Calculated properties

C6 Nb2 Ta3 W1 (P-62m, No. 189)
functional: r²SCAN+rVV10
remark: doubtful: it includes the strain energy of another functional's geometry
mixing energy relative to TaNbC2 and TaWC2 in the P-6m2 structure: 19.53 meV atom⁻¹

Pb1 Se1, slab model of the (001) surface, ≈9-Å-thick layer
functional: SCAN
theoretical lowest direct band-gap energy E_dir: 0.875 eV